DFT results

PET-OMat-S (machine-learned potential) predicts that In<sub>3</sub>PAs<sub>2</sub> [Imm2, #44] has a lowest zone-center optical phonon frequency (negative if imaginary) of 53.81 cm-1.
DFT-LDA predicts that Ga<sub>2</sub>SbAs [P-4m2, #115] (ε<sub>biax</sub> = +1.5% in the (100) plane) has an energy difference ΔE with respect to the unstrained lattice of 4.134 meV/atom and a ⟨σ<sub>∥</sub>⟩ (tension positive) of 1.879 GPa.